Simulation summary

the reaction Ru(OAc)(g) + e⁻ → Ru⁺(g) + OAc(g) + 2e⁻ was studied in r²SCAN-D4//ωB97X-D3(BJ) (remark: not checked against measurements; an atom's spin-orbit lowering may be too small), where its thermochemical threshold energy at 0 K equals 10.85 eV.